First-principles data

1. chalcopyrite CuAlTe₂ (110) covered by CsCl-type ErMg (110): r²SCAN+rVV10 shortest interfacial contact distance 2.60 Å, interface dipole Δ -0.260 eV
2. tetragonal TlInTe₂ (100) covered by α-Al (100), fit 3: r²SCAN+rVV10 shortest interfacial contact distance 2.79 Å, interface dipole Δ -0.375 eV
3. cubic AlP (110) covered by tetragonal MoO₂ (101): r²SCAN+rVV10 shortest interfacial contact distance 1.76 Å, interface dipole Δ -1.51 eV
4. P6/mmm SrPd5(10-10) on Cmmm Ta5B6(010): r²SCAN+rVV10 shortest interfacial contact distance 2.05 Å
5. F-43m NiMnSb(110) on Fm-3m RbH(100), fit 3: r²SCAN+rVV10 shortest interfacial contact distance 1.59 Å, interface dipole Δ 3.36 eV
6. cubic YN (100) covered by tetragonal TiGa₃ (001): r²SCAN+rVV10 shortest interfacial contact distance 1.98 Å, interface dipole Δ 1.59 eV
7. hexagonal NiAs (101̄1) covered by rhombohedral PdCoO₂ (011̄2), fit 2: r²SCAN+rVV10 shortest interfacial contact distance 1.88 Å, work function of PdCoO₂ minus that of NiAs 0.533 eV
8. tetragonal AlInAs₂ (100) [zincblende (110)] covered by tetragonal Sn (100): r²SCAN+rVV10 shortest interfacial contact distance 2.74 Å, interface dipole Δ -0.707 eV
9. cubic Cu₃NbS₄ (100) covered by CuAu-I-type MnPt (001): r²SCAN+rVV10 shortest interfacial contact distance 2.48 Å, interface dipole Δ -0.211 eV
10. Fm-3m VN(100) on F-43m BN(100): r²SCAN+rVV10 shortest interfacial contact distance 1.51 Å, interface dipole Δ -0.943 eV
11. rhombohedral CuAlO₂ (011̄2) covered by cubic BaMoO₃ (100): r²SCAN+rVV10 shortest interfacial contact distance 1.98 Å, interface dipole Δ -1.03 eV
12. cubic KMgF₃ (100) covered by cubic BaMoO₃ (100): r²SCAN+rVV10 shortest interfacial contact distance 2.02 Å, interface dipole Δ -0.356 eV
13. tetragonal SrMoO₄ (101) covered by face-centered cubic Ag (111), fit 3: r²SCAN+rVV10 shortest interfacial contact distance 2.44 Å, interface dipole Δ 1.30 eV
14. cubic SrTiO₃ (100) covered by anti-ThCr2Si2-type Gd₂BiO₂ (001): r²SCAN+rVV10 shortest interfacial contact distance 2.59 Å, interface dipole Δ 0.150 eV
15. B1 MgO (100) covered by hexagonal ZrB₂ (101̄1): r²SCAN+rVV10 shortest interfacial contact distance 2.37 Å, interface dipole Δ 1.56 eV
16. cubic KHgF₃ (110) covered by hexagonal TaB₂ (101̄2): r²SCAN+rVV10 shortest interfacial contact distance 1.95 Å, interface dipole Δ -0.447 eV